[DFT-r2SCAN] Ar segregant at the Σ3 (111)[1-10] STGB in bcc Mo, substituting for Mo 1.3 Å from the boundary plane, one solute atom per 0.69 nm² (remark: this method missed its lab check): segregation energy relative to a substitutional site in bulk Mo (negative = favorable segregation) = -1.91 eV